Simulation summary

formula & space group & system & functional & remark & result \\
\hline
CaF2-type CoSi2 & - & (001) in-plane biaxial strain of -1% & AM05 & - & calculated electronic band gap 0.00 eV \\
AgSr2LiO4 & P4/mmm & uniaxial [001] strain of -3% & r²SCAN & without LO-TO splitting & maximum zone-center phonon frequency (no LO-TO splitting) 577 1/cm \\